formula & system & theory & remark & result \\
\hline
reaction Ta(CH3NCH2)* → Ta* + CH3NCH2* on N-terminated ε-TaN(10-11) & - & optB88-vdW//rev-vdW-DF2 & the same calculation in rev-vdW-DF2 missed its lab check & E$_{TS}$ − E$_{IS}$, with the adsorbed reactant as initial state 1.37 eV \\
amorphous Ga-Zn oxide (Ga:Zn = 2:1) & Ga atom (neighbours O at 1.86, 1.89, 1.95, 1.95 and 1.99 Å; nearest metal Ga at 2.81 Å; 4.81 Å from the defect) at an O vacancy (charge +1; the missing O was bonded to 2 Ga and 1 Zn; nearest metals Zn at 1.9 Å, Ga at 2.1 Å, Ga at 2.3 Å, Ga at 3.5 Å and Zn at 3.8 Å) & HSE06 on r2SCAN geometries & not checked against measurements; a learned potential made the glass; this method's Ga and In couplings were 30 to 70% too small in two measured radicals; the isotropic part lacks core polarization; this form is never the stable one in HSE06 & isotropic ⁶⁹Ga hyperfine interaction A$_{iso}$ 35.2 MHz; gallium-69 principal hyperfine value of least magnitude 32.9 MHz; gallium-69 principal hyperfine parameter A of intermediate magnitude 33.1 MHz; largest-magnitude principal value of the ⁶⁹Ga hyperfine tensor 39.6 MHz \\
O-adatom defect on free-standing monolayer GeSe in the puckered phase & - & HSE06 & the same atoms are lower as another defect; not checked against measurements & neutral defect formation energy referenced to O$_2$ gas -1.16 eV \\
Sc-O bond breaking by OH⁻(aq) in Sc$_2$O$_3$ modeled as a Sc(OH)$_2$(H$_2$O)-OSc(OH)$_2$(H$_2$O) cluster & hydrolysis reaction, 3 additional explicit waters, etchant concentration 1 mol/L & ωB97M-V/SMD//B3LYP-D4 & this method missed its lab check; the change with temperature is unreliable; the metal has fewer neighbors than in many solids, so may react far more easily than its film; the metal may hold too few waters; ωB97M-V's barriers on metals are below measured ones; forms with a further bridge, which can be much lower, were left out & largest free energy barrier at 80 °C measured from the reactants or any preceding minimum 56.3 kJ/mol; log10 of the per-bond transition state theory rate in s⁻¹ at 80 °C in 1 M etchant 4.5 \\